Computed values

## Ni4La2Ge3As (P4mm)
r2SCAN results
calculated energy band gap: 0.0 eV